rMS-RPBEl predicts that WRuCu intermetallic [I4mm] (-1% biaxial strain in the (110) plane) has a density of states N(E) averaged over approximately E$_{F}$ ± 0.2 eV of 0.886 states/eV per atom and an average band velocity magnitude at E$_{F}$ of 2.251 10⁵ m/s.
r2SCAN predicts that TaAg$_{3}$ intermetallic [P4/nmm] has a density of states N(E) averaged over approximately E$_{F}$ ± 0.2 eV of 0.424 states/eV per atom.
HSE06 gives the lead mercury telluride PbHg$_{2}$Te$_{3}$ [P-3m1] a density of states N(E) averaged over approximately E$_{F}$ ± 0.2 eV of 0.220 states/eV per atom.
HSE06 predicts that TaCo$_{2}$Cu intermetallic [Fm-3m] has a density of states N(E) averaged over approximately E$_{F}$ ± 0.2 eV of 0.144 states/eV per atom.
LDA (VWN) predicts that Co$_{7}$Ag intermetallic [Fm-3m] has a density of states N(E) averaged over approximately E$_{F}$ ± 0.2 eV of 1.287 states/eV per atom, a spin polarization near the Fermi level of -78.05 % and a highest spin magnetic moment among all atomic sites of 1.674 Bohr magnetons.
r2SCAN predicts that ordered ZnSe$_{0.8}$Te$_{0.2}$ [I4/mmm] has a density of states N(E) averaged over approximately E$_{F}$ ± 0.2 eV of 0.249 states/eV per atom.
LDA gives MoSnSe$_{3}$Te [Pm] a density of states N(E) averaged over approximately E$_{F}$ ± 0.2 eV of 0.588 states/eV per atom.
r2SCAN gives Y$_{3}$Ni$_{2}$Ag$_{3}$ intermetallic [P-62m] (+1% biaxial strain in the (0001) plane) (remark: doubtful: the average over energy may be far from the value at the Fermi level itself, and can even change the other way) a density of states N(E) averaged over approximately E$_{F}$ ± 0.2 eV of 0.702 states/eV per atom.
TM gives Ta$_{2}$Ru$_{4}$NiPt intermetallic [P4/mmm] a density of states N(E) averaged over approximately E$_{F}$ ± 0.2 eV of 0.818 states/eV per atom.
HSE03 gives ZrTiPd2 [P4/mmm] (-0.5% biaxial strain in the (001) plane) a density of states N(E) averaged over approximately E$_{F}$ ± 0.2 eV of 0.657 states/eV per atom and an average band velocity magnitude at E$_{F}$ of 4.807 10⁵ m/s.
HSE06 gives the cerium silicide CeSi$_{2}$ [I4$_{1}$/amd] (on the lattice of PuSi2) a density of states N(E) averaged over approximately E$_{F}$ ± 0.2 eV of 0.871 states/eV per atom.
LDA gives the platinum telluride PtTe$_{2}$ [P6$_{3}$mc] a density of states N(E) averaged over approximately E$_{F}$ ± 0.2 eV of 0.374 states/eV per atom.
HISS gives MnPtZn$_{2}$ intermetallic [I4/mmm] (at 3 GPa) a density of states N(E) averaged over approximately E$_{F}$ ± 0.2 eV of 0.240 states/eV per atom, a spin polarization near the Fermi level of 10.47 % and a highest spin magnetic moment among all atomic sites of 4.462 Bohr magnetons.
PBEsol gives Ru$_{2}$CeCP [Cmcm] (+0.75% biaxial strain in the (001) plane) (remark: doubtful: the average over energy may be far from the value at the Fermi level itself, and can even change the other way) a density of states N(E) averaged over approximately E$_{F}$ ± 0.2 eV of 1.228 states/eV per atom.
r2SCAN predicts that Co$_{5}$Ni$_{3}$Pd$_{2}$ intermetallic [Amm2] has a density of states N(E) averaged over approximately E$_{F}$ ± 0.2 eV of 0.884 states/eV per atom, a spin polarization near the Fermi level of -68.30 % and a highest spin magnetic moment among all atomic sites of 2.028 Bohr magnetons.
r2SCAN gives MoAg$_{2}$Co intermetallic [Cmcm] (on the lattice of MoIr2Co) a density of states N(E) averaged over approximately E$_{F}$ ± 0.2 eV of 0.984 states/eV per atom.
PBEsol gives the tin silicide SnSi$_{2}$ [Fm-3m] a density of states N(E) averaged over approximately E$_{F}$ ± 0.2 eV of 0.594 states/eV per atom, an average band velocity magnitude at E$_{F}$ of 10.90 10⁵ m/s and an energy difference ΔE with respect to the C2/m phase of 436.1 meV/atom.
HSE06 gives ZrIr$_{6}$Al intermetallic [P4/mmm] (+2% uniaxial strain along [001]) a density of states N(E) averaged over approximately E$_{F}$ ± 0.2 eV of 0.575 states/eV per atom, a total energy per atom referenced to zero strain of 4.390 meV/atom and a uniaxial stress (tension positive) of 5.016 GPa.
r²SCAN+D3(BJ) predicts that body-centered cubic Ag has a density of states N(E) averaged over approximately E$_{F}$ ± 0.2 eV of 0.269 states/eV per atom and an average band velocity magnitude at E$_{F}$ of 14.42 10⁵ m/s.
PBEsol gives V$_{3}$Mo$_{5}$ intermetallic [Im-3m] a density of states N(E) averaged over approximately E$_{F}$ ± 0.2 eV of 0.538 states/eV per atom, an isotropic shear modulus μ (Hill approximation) of 95.71 GPa, an aggregate Young's modulus Y (VRH) of 255.1 GPa, an elastic stiffness c11 of 445.6 GPa, an elastic stiffness c12 of 158.8 GPa and an elastic stiffness c44 of 72.61 GPa.
LDA predicts that the zirconium tantalum silicide ZrTaSi [P-62m] has a density of states N(E) averaged over approximately E$_{F}$ ± 0.2 eV of 0.937 states/eV per atom.
r2SCAN predicts that the gadolinium indium silicide Gd$_{3}$In$_{3}$Si [Imm2] (remark: doubtful: the average over energy may be far from the value at the Fermi level itself, and can even change the other way) has a density of states N(E) averaged over approximately E$_{F}$ ± 0.2 eV of 0.473 states/eV per atom.
SCAN gives Zr4N5 [I4/m] a density of states N(E) averaged over approximately E$_{F}$ ± 0.2 eV of 0.190 states/eV per atom.
HISS gives ErZrCo$_{2}$ intermetallic [Fm-3m] a density of states N(E) averaged over approximately E$_{F}$ ± 0.2 eV of 0.339 states/eV per atom, a spin polarization near the Fermi level of 40.23 % and a highest spin magnetic moment among all atomic sites of 2.734 Bohr magnetons.